{"formula": "RbY3Hf2O9", "sg": "P21/m", "xc": "HSE06", "theoretical band gap [eV]": 5.2}
{"formula": "Cs6Ag3Ta2SbTe12", "sg": "C2/c", "xc": "r2SCAN+rVV10", "theoretical band gap [eV]": 1.0}